First-principles data

Within the study of a defect (r²SCAN, against HSE06's band edges), an In substitutional on Ge (In_{Ge}) in Ge3 Si13 in P1 is found to have a defect formation energy at mid-gap under the most favorable growth conditions of 1.07 eV.
Within r²SCAN, As4 Be2 Ge1 Sn1 in I4̄ is found to have a mean atomic volume of 21.0 Å^3/atom.